DFT-r2SCAN run on rhombohedral Sc2C (R-3m, rhombohedral) finished: states at the Fermi level per eV per atom of its element (Sc 3d) = 0.67, states at the Fermi level per eV per atom of its element (C 2p) = 0.039
DFT-r2SCAN run on ZrNb2W (P4/mmm) finished: colour CIELAB (L*) = 81, colour CIELAB (a*) = 3, colour CIELAB (b*) = 2, colour CIELAB (C*) = 3
DFT-r2SCAN run on orthorhombic Cs2Se2 (Pbam, orthorhombic) finished: r2SCAN gap without the coupling = 1.64 eV
DFT-r2SCAN run on orthorhombic CaCN2 (Pnma, orthorhombic) finished: shear modulus = 27.0 GPa, Young's modulus = 71.3 GPa, Poisson ratio = 0.32, density = 2.37 g/cm³, hydrostatic bulk modulus = 65.0 GPa, universal anisotropy index = 0.31 [experiment: CaCN2 (hexagonal, R-3m): density = 2.29 g/cm³ (298 K)]
r2SCAN+rVV10 shifted to the HSE06 gap run on orthorhombic BN (Fmm2, orthorhombic) finished: onset of direct absorption at 1 per μm = 5.92 eV, calculated onset above band gap = 1.24 eV, onset of direct absorption at 10 per μm = 5.94 eV, direct absorption at 589 nm = 0.00 per μm, efficiency of an ideal solar cell 0.5 μm thick by direct absorption = 0.0 %
r2SCAN+U run on monoclinic Cs2Np2O7 (C2/m, monoclinic) finished: formation energy = -2.8 eV per atom
r2SCAN+rVV10 run on monoclinic C15H18O3 (C2, monoclinic) finished: volume = 8 Å³ per atom
DFT-r2SCAN run on monoclinic CrV2S4 (C2/m, monoclinic) finished: states at the Fermi level = 0.027 per eV per atom
r2SCAN+rVV10 run on orthorhombic Rb3NaS2 (Ibam, orthorhombic) finished: energy above hull = 41 meV/atom, cohesive energy = 2.85 eV/atom, density = 2.96 g/cm³
r2SCAN+rVV10 run on tetragonal KLiIn2Br8 (I-4m2, tetragonal) finished: energy above hull = 112 meV/atom, cohesive energy = 2.83 eV/atom, density = 3.50 g/cm³
DFT-r2SCAN run on monoclinic BaIn4 (C2/m, monoclinic) finished: nearest neighbours (In–In) = 2.94 Å, nearest neighbours (Ba–In) = 3.59 Å
DFT-r2SCAN run on orthorhombic RuIrGaAl (Pmmm, orthorhombic) finished: mean Bader charge (Ru) = -1.16 e, mean Bader charge (Ir) = -1.74 e, mean Bader charge (Ga) = 0.71 e, mean Bader charge (Al) = 2.19 e